DFT results

According to r2SCAN+rVV10 with HSE06 band edges, a film of cubic TiRu(100) on hexagonal AlN(10-10), fit 2 (remark: this method failed a lab check: a barrier's change between two metals on one substrate) has an n-type barrier height of 3.15 eV and a p-type barrier height of 2.49 eV.
According to r2SCAN+rVV10 with HSE06 band edges, a film of marcasite-type CuSe2(101) on orthorhombic YCuS2(100) (remark: this method failed a lab check: a barrier's change between two metals on one substrate) has an n-type barrier height of 1.88 eV and a p-type barrier height of 0.776 eV.